{"formula": "α-cristobalite SiO₂(101) slab terminated by 2.4 Me3SiO and 2.4 OH groups per nm² of surface", "case": "C atom (in C5H5F3O2; bonded to O and 2 C, and to C of the surface) of reacted trifluoroacetylacetone (enol) (turned into C6H8F3O2 (with CH3 from the slab, on Si)), surface coverage 0.61 nm⁻²", "xc": "r²SCAN ΔSCF on r²SCAN+rVV10 geometries", "remark": "not checked against measurements; one of several forms of this termination; other products may be lower", "core-level C 1s binding-energy shift (relative to C bonded to O and 2 C in gaseous Htfac, 1.24, 1.41 and 1.54 Å from its heavy neighbours) [eV]": -1.59, "initial-state part of the C 1s shift (relative to C bonded to O and 2 C in gaseous Htfac, 1.24, 1.41 and 1.54 Å from its heavy neighbours) [eV]": -0.77, "final-state (screening) part of the C 1s shift (relative to C bonded to O and 2 C in gaseous Htfac, 1.24, 1.41 and 1.54 Å from its heavy neighbours) [eV]": -0.82}
{"formula": "surface-hydroxylated m-HfO₂(1̄11) (2.3 OH_t and 2.3 OH_br per nm²)", "case": "C atom (in C13H17HfO; bonded to H, 2 C and Hf; one of 8 alike) of the adsorbed product of the step O-H* + Hf(MeCp)2Me(OMe) → O-Hf(MeCp)2(OMe)* + CH4, surface coverage 0.76 nm⁻²", "xc": "HSE06 ΔSCF on r²SCAN+rVV10 geometries", "remark": "not checked against measurements; the product may have lower forms", "core-level C 1s binding-energy shift (relative to C bonded to H, 2 C and Hf in gaseous Hf(MeCp)2Me(OMe), a mean over 4 such atoms) [eV]": -0.03}